Computed values

We ran DFT (PBEsol) on Cr2Si6W [C222, #21] and found that its Debye characteristic temperature from elastic data is 687.7 K.
We ran DFT (PBEsol) on Al2GaN3 [Cmc21, #36] and found that its unit cell dimension a is 3.135 Å, its b-axis lattice constant is 16.29 Å and its lattice constant c is 5.058 Å.